Simulation summary

crystal, system, method, remark, result
neutral As atom interacting with a neutral Ag atom in vacuum, "lowest electronic state found, relative to the separated-atom limit", scalar-relativistic ωB97M-V, not checked against measurements; the basis may hold a barely bound electron too tightly, interaction energy (0.35 Å apart) 6383.3 eV
neutral Sb atom interacting with a neutral Hf atom in vacuum, "lowest electronic state found, relative to the separated-atom limit", scalar-relativistic r2SCAN, not checked against measurements, interaction energy (0.4 Å apart) 8100.9 eV; interaction energy (0.45 Å apart) 5572.2 eV; interaction energy (0.5 Å apart) 3949.7 eV; interaction energy (0.6 Å apart) 2141.6 eV; interaction energy (0.7 Å apart) 1224.4 eV; interaction energy (0.8 Å apart) 720.4 eV
neutral F atom interacting with a neutral Bi atom in vacuum, "lowest electronic state found, relative to the separated-atom limit", scalar-relativistic LDA, not checked against measurements, interaction energy (0.25 Å apart) 7241.7 eV; interaction energy (0.3 Å apart) 4670.3 eV; interaction energy (0.35 Å apart) 3157.2 eV; interaction energy (0.4 Å apart) 2218.2 eV; interaction energy (0.45 Å apart) 1598.7 eV; interaction energy (0.5 Å apart) 1170.7 eV
neutral Cl atom interacting with a neutral Rh atom in vacuum, "lowest electronic state found, relative to the separated-atom limit", scalar-relativistic MP2, not checked against measurements, interaction energy (1.3 Å apart) 22.36 eV; interaction energy (1.4 Å apart) 12.49 eV; interaction energy (1.5 Å apart) 6.227 eV; interaction energy (1.6 Å apart) 2.278 eV; interaction energy (1.8 Å apart) -1.657 eV; interaction energy (2 Å apart) -3.064 eV
an isolated pair of neutral Li and Kr atoms, "lowest electronic state found, relative to the separate atoms", scalar-relativistic ωB97M-V, not checked against measurements, interaction energy (0.8 Å apart) 69.74 eV; interaction energy (0.9 Å apart) 48.57 eV; interaction energy (1 Å apart) 34.29 eV; interaction energy (1.1 Å apart) 24.15 eV; interaction energy (1.2 Å apart) 16.89 eV; interaction energy (1.3 Å apart) 11.72 eV
neutral Y atom interacting with a neutral Ba atom in vacuum, "lowest electronic state found, relative to the separated-atom limit", scalar-relativistic ωB97M-V, not checked against measurements, interaction energy (2.4 Å apart) 1.568 eV; interaction energy (2.6 Å apart) 0.749 eV; interaction energy (2.8 Å apart) 0.371 eV
neutral Br atom interacting with a neutral Xe atom in vacuum, "lowest electronic state found, relative to the separated-atom limit", scalar-relativistic r2SCAN, not checked against measurements, interaction energy (0.3 Å apart) 11009.1 eV; interaction energy (0.35 Å apart) 7516.2 eV; interaction energy (0.4 Å apart) 5207.2 eV; interaction energy (0.45 Å apart) 3685.7 eV; interaction energy (0.5 Å apart) 2703.3 eV; interaction energy (0.6 Å apart) 1564.1 eV
neutral B atom interacting with a neutral Rb atom in vacuum, "lowest electronic state found, relative to the separated-atom limit", scalar-relativistic LDA, not checked against measurements, interaction energy (0.125 Å apart) 8769.2 eV; interaction energy (0.15 Å apart) 6327.0 eV; interaction energy (0.2 Å apart) 3644.7 eV; interaction energy (0.25 Å apart) 2339.0 eV; interaction energy (0.3 Å apart) 1610.7 eV; interaction energy (0.35 Å apart) 1132.4 eV
an isolated pair of neutral He and Be atoms, "lowest electronic state found, relative to the separate atoms", scalar-relativistic MP2, not checked against measurements, interaction energy (0.05 Å apart) 1801.7 eV; interaction energy (0.07 Å apart) 1173.6 eV; interaction energy (0.1 Å apart) 724.3 eV; interaction energy (0.125 Å apart) 528.0 eV; interaction energy (0.15 Å apart) 404.2 eV; interaction energy (0.2 Å apart) 260.9 eV
neutral P atom interacting with a neutral Cr atom in vacuum, "lowest electronic state found, relative to the separated-atom limit", scalar-relativistic ωB97M-V, not checked against measurements, interaction energy (1.8 Å apart) -0.766 eV; interaction energy (2 Å apart) -1.846 eV
neutral Br atom interacting with a neutral Pb atom in vacuum, "lowest electronic state found, relative to the separated-atom limit", scalar-relativistic ωB97M-V, not checked against measurements, interaction energy (0.8 Å apart) 656.2 eV; interaction energy (0.9 Å apart) 405.2 eV; interaction energy (1 Å apart) 254.5 eV
system of two uncharged O atoms in free space, "lowest electronic state found, relative to the separated-atom limit", scalar-relativistic r2SCAN, not checked against measurements, interaction energy (0.3 Å apart) 686.6 eV; interaction energy (0.35 Å apart) 479.5 eV; interaction energy (0.4 Å apart) 334.8 eV; interaction energy (0.45 Å apart) 233.7 eV; interaction energy (0.5 Å apart) 163.5 eV; interaction energy (0.6 Å apart) 79.38 eV
neutral In atom interacting with a neutral I atom in vacuum, "lowest electronic state found, relative to the separated-atom limit", scalar-relativistic PBE0, not checked against measurements, interaction energy (0.35 Å apart) 9481.0 eV; interaction energy (0.4 Å apart) 6621.7 eV; interaction energy (0.45 Å apart) 4808.0 eV; interaction energy (0.5 Å apart) 3566.3 eV; interaction energy (0.6 Å apart) 2019.9 eV; interaction energy (0.7 Å apart) 1183.4 eV
neutral Si atom interacting with a neutral V atom in vacuum, "lowest electronic state found, relative to the separated-atom limit", scalar-relativistic Hartree-Fock, not checked against measurements, interaction energy (0.15 Å apart) 11091.4 eV; interaction energy (0.2 Å apart) 6344.5 eV; interaction energy (0.25 Å apart) 4030.9 eV; interaction energy (0.3 Å apart) 2746.3 eV; interaction energy (0.35 Å apart) 1868.8 eV; interaction energy (0.4 Å apart) 1306.9 eV
an isolated pair of neutral He and Ar atoms, "lowest electronic state found, relative to the separate atoms", scalar-relativistic LDA, the same calculation in r2SCAN missed its lab check on noble gases' repulsion below 80 eV, interaction energy (0.6 Å apart) 75.96 eV; interaction energy (0.7 Å apart) 49.00 eV; interaction energy (0.8 Å apart) 34.61 eV; interaction energy (0.9 Å apart) 25.61 eV; interaction energy (1 Å apart) 18.79 eV; interaction energy (1.1 Å apart) 13.76 eV
neutral Li atom interacting with a neutral Ar atom in vacuum, "lowest electronic state found, relative to the separated-atom limit", scalar-relativistic Hartree-Fock, not checked against measurements, interaction energy (3.25 Å apart) 0.117 eV
neutral Ni atom interacting with a neutral Hf atom in vacuum, "lowest electronic state found, relative to the separated-atom limit", scalar-relativistic LDA, not checked against measurements, interaction energy (0.3 Å apart) 10939.1 eV; interaction energy (0.35 Å apart) 7212.4 eV; interaction energy (0.4 Å apart) 4848.1 eV; interaction energy (0.45 Å apart) 3363.4 eV; interaction energy (0.5 Å apart) 2399.8 eV; interaction energy (0.6 Å apart) 1281.5 eV
an isolated pair of neutral Ca and Zn atoms, "lowest electronic state found, relative to the separate atoms", scalar-relativistic CCSD(T), "not checked against measurements; less sure, as one determinant describes the pair poorly", interaction energy (0.3 Å apart) 4368.1 eV; interaction energy (1.3 Å apart) 27.98 eV; interaction energy (1.4 Å apart) 19.97 eV; interaction energy (1.5 Å apart) 14.73 eV; interaction energy (1.6 Å apart) 11.20 eV
neutral V atom interacting with a neutral Zr atom in vacuum, "lowest electronic state found, relative to the separated-atom limit", scalar-relativistic ωB97M-V, not checked against measurements, interaction energy (1.2 Å apart) 38.77 eV; interaction energy (1.3 Å apart) 22.37 eV; interaction energy (1.4 Å apart) 12.20 eV; interaction energy (1.5 Å apart) 6.105 eV; interaction energy (1.6 Å apart) 2.321 eV; interaction energy (1.8 Å apart) -0.700 eV
neutral He atom interacting with a neutral Rb atom in vacuum, "lowest electronic state found, relative to the separated-atom limit", scalar-relativistic Hartree-Fock, not checked against measurements, interaction energy (2.2 Å apart) 0.540 eV; interaction energy (2.4 Å apart) 0.323 eV; interaction energy (2.6 Å apart) 0.214 eV; interaction energy (2.8 Å apart) 0.155 eV; interaction energy (3 Å apart) 0.120 eV; interaction energy (3.25 Å apart) 0.090 eV
neutral He atom interacting with a neutral Ta atom in vacuum, "lowest electronic state found, relative to the separated-atom limit", scalar-relativistic LDA, not checked against measurements, interaction energy (0.35 Å apart) 663.4 eV; interaction energy (0.4 Å apart) 468.6 eV; interaction energy (0.45 Å apart) 337.8 eV; interaction energy (0.5 Å apart) 247.5 eV
neutral Al atom interacting with a neutral In atom in vacuum, "lowest electronic state found, relative to the separated-atom limit", scalar-relativistic r2SCAN, not checked against measurements, interaction energy (0.5 Å apart) 1201.0 eV; interaction energy (0.6 Å apart) 692.8 eV; interaction energy (0.7 Å apart) 429.2 eV; interaction energy (0.8 Å apart) 273.9 eV; interaction energy (0.9 Å apart) 170.2 eV; interaction energy (1 Å apart) 106.7 eV
neutral H atom interacting with a neutral Sc atom in vacuum, "lowest electronic state found, relative to the separated-atom limit", scalar-relativistic r2SCAN, not checked against measurements, interaction energy (0.6 Å apart) 39.85 eV; interaction energy (0.7 Å apart) 23.79 eV; interaction energy (0.8 Å apart) 14.59 eV; interaction energy (0.9 Å apart) 8.893 eV; interaction energy (1 Å apart) 5.134 eV; interaction energy (1.1 Å apart) 2.551 eV
neutral He atom interacting with a neutral Tc atom in vacuum, "lowest electronic state found, relative to the separated-atom limit", scalar-relativistic PBE0, not checked against measurements, interaction energy (0.7 Å apart) 69.55 eV; interaction energy (0.8 Å apart) 42.65 eV; interaction energy (0.9 Å apart) 26.58 eV; interaction energy (1 Å apart) 16.61 eV; interaction energy (1.1 Å apart) 10.37 eV; interaction energy (1.2 Å apart) 6.502 eV
neutral Ti atom interacting with a neutral Ba atom in vacuum, "lowest electronic state found, relative to the separated-atom limit", scalar-relativistic CCSD(T), "not checked against measurements; less sure, as one determinant describes the pair poorly", interaction energy (1.4 Å apart) 37.15 eV; interaction energy (1.5 Å apart) 25.26 eV; interaction energy (1.6 Å apart) 17.16 eV; interaction energy (2.2 Å apart) 1.674 eV; interaction energy (2.4 Å apart) 0.807 eV; interaction energy (2.6 Å apart) 0.339 eV
neutral Ge atom interacting with a neutral Bi atom in vacuum, "lowest electronic state found, relative to the separated-atom limit", scalar-relativistic Hartree-Fock, not checked against measurements, interaction energy (0.8 Å apart) 600.2 eV; interaction energy (0.9 Å apart) 369.6 eV; interaction energy (1 Å apart) 229.8 eV
neutral La atom interacting with a neutral W atom in vacuum, "lowest electronic state found, relative to the separated-atom limit", scalar-relativistic CCSD(T), not checked against measurements, interaction energy (0.4 Å apart) 8759.1 eV; interaction energy (0.7 Å apart) 1368.2 eV; interaction energy (0.8 Å apart) 810.1 eV
neutral Cr atom interacting with a neutral Zn atom in vacuum, "lowest electronic state found, relative to the separated-atom limit", scalar-relativistic LDA, not checked against measurements, interaction energy (1.2 Å apart) 35.18 eV; interaction energy (1.3 Å apart) 23.09 eV; interaction energy (1.4 Å apart) 15.25 eV; interaction energy (1.5 Å apart) 10.05 eV; interaction energy (1.6 Å apart) 6.472 eV; interaction energy (1.8 Å apart) 2.387 eV
neutral H atom interacting with a neutral V atom in vacuum, "lowest electronic state found, relative to the separated-atom limit", scalar-relativistic r2SCAN, not checked against measurements; r2SCAN's free V atom has a configuration that isn't the lowest in CCSD(T), interaction energy (0.8 Å apart) 12.92 eV; interaction energy (0.9 Å apart) 7.330 eV; interaction energy (1 Å apart) 3.671 eV; interaction energy (1.1 Å apart) 1.229 eV; interaction energy (1.2 Å apart) -0.393 eV; interaction energy (1.3 Å apart) -1.446 eV
neutral Br atom interacting with a neutral Ta atom in vacuum, "lowest electronic state found, relative to the separated-atom limit", scalar-relativistic LDA, "not checked against measurements; lacks spin-orbit coupling, which matters here", interaction energy (1.1 Å apart) 127.4 eV; interaction energy (1.2 Å apart) 82.58 eV; interaction energy (1.3 Å apart) 52.16 eV; interaction energy (1.4 Å apart) 32.21 eV; interaction energy (1.5 Å apart) 19.06 eV; interaction energy (1.6 Å apart) 10.31 eV
an isolated pair of neutral Ca and V atoms, "lowest electronic state found, relative to the separate atoms", scalar-relativistic MP2, not checked against measurements, interaction energy (1.3 Å apart) 20.04 eV; interaction energy (1.5 Å apart) 8.497 eV; interaction energy (2.4 Å apart) 0.310 eV
neutral Sc atom interacting with a neutral Fe atom in vacuum, "lowest electronic state found, relative to the separated-atom limit", scalar-relativistic r2SCAN, not checked against measurements, interaction energy (0.5 Å apart) 1022.3 eV; interaction energy (0.6 Å apart) 529.1 eV; interaction energy (0.7 Å apart) 280.8 eV; interaction energy (0.8 Å apart) 155.7 eV; interaction energy (0.9 Å apart) 89.20 eV; interaction energy (1 Å apart) 51.45 eV